First-principles data

zinc-blende Si₀.₅Sn₀.₅ by PBE -> relative energy E_rel (reference: P3̄m1 structure) -102.6 meV per atom